Crystal  System  Method  Remark  Thermochemical threshold energy at 0 K [eV]
gas-phase ion-pair formation e⁻ + AlH2(NMe2) → AlH2⁺ + NMe2⁻ + e⁻  -  r2SCAN-D4//ωB97X-D3(BJ)  not checked against measurements  10.65
gas-phase dissociative electron attachment e⁻ + Si(OH)(OEt)2 → Si(OEt)2 + OH⁻  -  ωB97M-V//ωB97X-D3(BJ)  not checked against measurements  1.49
gas-phase dissociative electron attachment e⁻ + SnMe(vinyl) → Sn(vinyl)⁻ + CH3  -  PBE0-D3(BJ)//ωB97X-D3(BJ)  not checked against measurements  1.21
dissociative electron capture by gaseous MoO2ClBr to give MoOClBr⁻ and atomic oxygen  -  r2SCAN-D4//ωB97X-D3(BJ)  not checked against measurements  4.46
MoF⁺ formation from gas-phase MoFCl (e⁻ + MoFCl → MoF⁺ + Cl + 2e⁻)  -  CCSD(T)//ωB97X-D3(BJ)  not checked against measurements  12.06
gas-phase dissociative ionization e⁻ + SiMe2(iPr) → SiMe(iPr) + CH3⁺ + 2 e⁻  -  B2GP-PLYP-D3(BJ)//ωB97X-D3(BJ)  not checked against measurements  12.48
gas-phase dissociative ionization e⁻ + GeH2MeCl → GeH2Me + Cl⁺ + 2 e⁻  -  r2SCAN-D4//ωB97X-D3(BJ)  not checked against measurements  17.22
gas-phase EI fragmentation pathway AsF4 + e⁻ → AsF3 + F⁺ + 2e⁻  -  CCSD(T)//ωB97X-D3(BJ)  not checked against measurements  18.78
the gas-phase dissociative ionization e⁻ + AlH2(PH3) → AlH2 + PH3⁺ + 2 e⁻  -  ωB97M-V//ωB97X-D3(BJ)  not checked against measurements  10.35
gas-phase dissociative electron attachment e⁻ + TaCl4(dmae) → TaCl3(dmae)⁻ + Cl  dmae: 2-dimethylaminoethoxo  r2SCAN-D4//ωB97X-D3(BJ)  not checked against measurements  3.22
gas-phase dissociative electron attachment e⁻ + GaH2(OtBu) → GaH2 + OtBu⁻  -  B2GP-PLYP-D3(BJ)//ωB97X-D3(BJ)  not checked against measurements  2.36
dissociative electron capture by gaseous PFBr2 to give PFBr⁻ and atomic bromine  -  CCSD(T)//ωB97X-D3(BJ)  not checked against measurements  1.35